| Compound | Case | Functional | Remark | Result |
|---|---|---|---|---|
| freestanding (101)-oriented ZrO2 thin film 8 cation layers thick, cut from the ferroelectric orthorhombic Pca2_1 phase | polar axis [001], adsorbates: F⁻ (positive face) and H⁺ (negative face), 1 each per 37 Å² | one-shot HSE06 on r²SCAN+rVV10 orbitals and geometries | not checked against measurements; sensitive to the arrangement of H; the k-mesh can miss a band edge | electron affinity of the P+ face measured from the bulk E_C 2.00 eV; electron affinity E_vac − E_C (bulk E_C, surface with negative bound polarization charge) 1.34 eV |
| free-standing (110) slab of tetragonal (P42/nmc) Hf0.5Zr0.5O2 with 8 cation layers | Miller indices referred to a 3.6 × 3.6 × 5.2 Å cell, alternating Hf and Zr planes, clean surface | HSE06 on r²SCAN+rVV10 geometries | not checked against measurements; it may have no barrier to the lower form; only metastable; the k-mesh can miss a band edge | mean electron affinity χ of the two faces, referenced to the bulk conduction band minimum 2.75 eV |
| a free-standing (101) film of 6 cation layers cut from rutile (P42/mnm) TiO2 | 2×1 cell, with 1 NH3 taken up on each face per 50 Å² cell | one-shot HSE06 on r²SCAN+rVV10 orbitals and geometries | not checked against measurements; sensitive to the arrangement of H; one-shot gaps come out too wide in this compound; the k-mesh can miss a band edge | electron affinity referenced to the mean vacuum level of the two surfaces 2.38 eV; calculated band gap E_g (counting any surface states) 4.0 eV |
| free-standing (010) slab of nonpolar orthorhombic (Pbcn) HfO2 with 8 cation layers | bare slab, Miller indices for a 4.9 × 5.7 × 5.2 Å cell | HSE06 on r²SCAN+rVV10 geometries | not checked against measurements; the k-mesh can miss a band edge | mean electron affinity χ of the two faces, referenced to the bulk conduction band minimum 2.04 eV |